Q: What does r2SCAN+rVV10 give for a gain peak (mostly the symmetric N-H stretch of weakly hydrogen-bonded NH2 bonded to Hf and Si) in the infrared difference spectrum (after less before, reacting groups only, field normal to the surface, 20 cm-1 line width) of the step N-H* + HfCl4 → N-HfCl3* + HCl on α-cristobalite SiO2(101) surface with 4.9 NH2/nm² (cell area 1.6 nm²) (remark: such values missed their lab check in r2SCAN+rVV10; one of several forms of this termination; the product may have lower forms)?
A: The harmonic vibrational frequency is 3372 1/cm.